We ran r²SCAN ΔSCF on a Zn atom (with a share of the trapped electrons; neighbours O at 1.97, 2.06 and 2.09 Å; nearest metal In at 2.58 Å; 2.43 Å from the defect) at interstitial H (charge -1; as a hydroxyl; nearest metals Zn at 2.4 Å, Zn at 2.5 Å, Zn at 2.7 Å, In at 3.2 Å and Ga at 3.3 Å) in low-density amorphous structure of InGaZnO$_4$ at 5.53 grams per cubic centimetre (remark: not checked against measurements; a learned potential made the glass; it may ionize in a larger cell; metals trap two of the electrons, and in HSE06 such forms are almost never as stable as charge +1; includes a lasting rearrangement of the glass; without the cell's charged background, about 0.2 eV higher per unit of positive charge) and found that its core-level Zn 2p binding-energy shift (relative to its element's mean in the defect-free film) is -0.15 eV.